Calculated properties

PdIn (space group P4/mmm) (under +1% of biaxial strain in the (001) plane) was studied in DFT (PBE), where its lattice constant a equals 3.339 Å and its unit-cell edge length c equals 3.245 Å.